{"formula": "Mg₃Be₂Se₂Te₃", "sg": "R3m", "case": "lattice fixed to that of Be₂Cd₃Se₂Te₃", "xc": "DFT (PBEsol)", "hole conductivity effective mass (directional harmonic mean) [m_0]": 0.449}
{"formula": "lithium mercury aluminum selenide (LiHg₂AlSe₄)", "sg": "I4̄2m", "xc": "hybrid DFT (HSE06)", "remark": "doubtful: it includes the strain energy of another functional's geometry", "E_f [eV per atom]": -0.77}
{"formula": "intermetallic Mo₅Ru₃Ni₂", "sg": "Cm", "case": "at 10 GPa", "xc": "DFT (r2SCAN)", "volume [Å³/atom]": 13.5}
{"formula": "36H-SiC", "sg": "P3m1", "case": "+4.5% uniaxial strain along [0001]", "xc": "B1WC", "theoretical energy gap [eV]": 2.63, "experiment": "unstrained SiC (α, P63mc): band gap = 3.1 eV (300 K)"}